Calculated properties

compound, space group, method, magnetic moment [μB per atom]
HfVO4F, P4/n, r²SCAN+rVV10, 0.00